Computed values

- V_N carrying 2 extra F atoms near the Al2O3/GaN(0001) heterointerface, d = 0.9 Å into GaN, interface 2: N-polar GaN(000-1)/Al2O3: r2SCAN meta-GGA (remark: one site in one model; a lower state of another sort isn't counted; includes a wider rearrangement of the stack; its depth differs with its charge; not checked against measurements) binding energy (positive if bound) relative to 2 separate atoms of interstitial F 5.1 Å into the GaN (Fermi level at the VBM of GaN) 9.07 eV